Simulation summary

With B3LYP-D4/C-PCM with no outer waters, we obtain for the [Sr(C6H5O2)(H2O)7]⁺ cation in water (square antiprismatic, singlet, ligand bound by 1 phenolic O, protonated at phenolic O; ligand, in any protonation state: catecholate) a Sr–O bond length to the phenolic donor of 2.543 Å, a r_min(Sr–O_water) of 2.616 Å and a greatest strontium–oxygen bond length to an aqua ligand of 2.703 Å.